DFT results

At the DFT-r2SCAN level, a sheet of BiInTe3 in P21/m (1 layer) shows an EA of 4.6 eV.
At the WC level, the (010) surface of Mg8Au3Bi2 in Cmmm (14.6 Å film) shows an electronic DOS in a window of about ±0.2 eV centered on the Fermi energy of 0.357 states/eV per atom.
At the PET-OMat-S (machine-learned potential) level, BaMgAsH in P4/nmm shows a lowest optical-branch frequency at the BZ center (negative for an imaginary mode) of 68.47 1/cm.
At the DFT-HSE06 level, a neutral Y self-interstitial in melilite-type Be2Y2SiO7 (48-atom supercell, referenced to the pure elements) (remark: doubtful: it includes the strain energy of another functional's geometry) shows an energy of formation of 8.1 eV.
According to DFT-PBEsol, substitutional Sn on the Al site (site 4 of 4) in Al2BP2As in P3m1, #156 (substituted fraction x = 1/16) (remark: doubtful) has a substitutional energy of 1.7 eV.
According to DFT-PBEsol, Mg2PdGa3(10-10) surface in P63/mmc, #194 (4.5-Å-thick slab) has an E_vac − EF of 3.9 eV.
At the DFT (LDA) level, CsKZn2As2(11-20) surface in P-3m1, #164 (10.5-Å-thick slab) (remark: doubtful: it includes the strain energy of another functional's geometry) shows a surface formation energy of 0.5 J/m^2.
At the r2SCAN+D4 level, substitutional Ca on the Mg site (next to 1 Al, 3 Mg and 12 Zn) in Mg3Zn8Al in R3m, #160 (with 8.33% calcium) (remark: doubtful) shows an electronic DOS in a window of about ±0.4 eV centered on the Fermi energy of 0.264 states/eV per atom.
At the DFT (LDA) level, TlAsTe2(11-20) surface in R3m, #160 (10.4-Å-thick slab) shows an IP of 4.9 eV.
According to DFT-HSE06, Zn4SnGeSi2As8 in P1, #1 (remark: doubtful: it includes the strain energy of another functional's geometry) has an E_form of -0.2 eV atom⁻¹.
At the SevenNet-0 (machine-learned potential) level, substitutional Mg on the In site (site 2 of 3) in In5AlP6 in Pmm2, #25 (substituted fraction x = 1/10) shows a substitutional energy of -0.5 eV.
According to PET-OMat-S (machine-learned potential), a neutral Zn vacancy (6-fold site) in LaAu9Zn3 in P-1, #2 (26-atom supercell, referenced to the pure elements) has an energy of formation of 0.8 eV.
According to DFT-PBEsol, the (110) surface of Ca4AgCuN2 in Amm2 (5.7 Å film) has a surface formation energy of 1.0 J/m^2.
According to optB88-vdW, a neutral F self-interstitial in CsLaPbF6 in P3, #143 (cell size N_atoms = 27) has a total magnetization of the cell of 1 μ_B and a maximum local spin moment of 0.301 μ_B.
At the MEAM (force field) level, VCo5 in Cmmm, #65 shows a lowest optical-branch frequency at the BZ center (negative for an imaginary mode) of 155.3 1/cm.
According to HISS, the (010) surface of EuIrSn2 in Cmcm (11.0 Å film) has an E_vac − EF of 3.0 eV.
At the DFT-r2SCAN level, BaPd2GeAs(100) surface in I4/mmm, #139 (4.4-Å-thick slab) shows an electronic DOS in a window of about ±0.2 eV centered on the Fermi energy of 0.953 states/eV per atom.
According to DFT-r2SCAN, Hf2ZnIn(110) surface in P4/mmm, #123 (10.7-Å-thick slab) has a surface formation energy of 1.6 J/m^2.
According to r2SCAN+rVV10, Mn2SbVO6 in P21/c, #14 (remark: not the ground state; doubtful: it includes the strain energy of another functional's geometry) has an E_form of -2.0 eV atom⁻¹.
According to DFT (LDA), the (100) surface of Li2BaSiTe4 in I-42m (3.7 Å film) (remark: doubtful: it includes the strain energy of another functional's geometry) has a surface formation energy of 0.4 J/m^2.
According to DFT-HSE06, Ti4AuAsN2(11-20) surface in P-6m2, #187 (6.1-Å-thick slab) has an electronic DOS in a window of about ±0.2 eV centered on the Fermi energy of 0.382 states/eV per atom.
According to DFT-r2SCAN, a neutral P-on-Pd antisite defect in ZrPd2P2 in P-3m1, #164 (cell size N_atoms = 30) has an average outward displacement of the defect's nearest neighbors of -0.118 angstrom and a maximum change in position of a host atom of 0.151 angstrom.
At the DFT (LDA) level, a neutral Ir-on-Sc antisite defect in Sc2IrCrO8 in Cmmm, #65 (cell size N_atoms = 24) shows an electronic DOS in a window of about ±0.4 eV centered on the Fermi energy of 0.500 states/eV per atom, an electron spin polarization in an energy window around EF of 21.18 %, a total magnetization of the cell of 2.777 μ_B and a maximum local spin moment of 1.622 μ_B.
At the r2SCAN+D3(BJ) level, an isolated sheet of ZrTi3Te8 in R-3m, #166 (3 layers thick) shows an E_vac − EF of 5.0 eV.